DFT results

K₂ZrClI₃Br₂ [Cm]
functional: DFT-r2SCAN
theoretical density: 3.652 g/cm^3
mean distance to the closest neighbouring atom: 2.823 Å
unit-cell edge length a: 10.53 Å
cell length b: 11.56 Å
unit cell dimension c: 7.493 Å
conventional unit-cell parameter β: 132.0 °

LaYPt₂ [Amm2], -0.8% biaxial strain in the (001) plane
functional: DFT-r2SCAN
atomic volume: 23.5 Å³ per atom